Computed values

| compound | space group | functional | shear modulus G [GPa] | E-modulus [GPa] | transverse contraction ratio | D_calc [g/cm³] | incompressibility K [GPa] | AU |
|---|---|---|---|---|---|---|---|---|
| Cu2Rb2Si8O19 | P21/m | r2SCAN | 27.8 | 65.5 | 0.18 | 2.90 | 32.8 | 1.4 |
| V6CN3 | R3 | r2SCAN | 144 | 371 | 0.29 | 6.08 | 294 | 0.13 |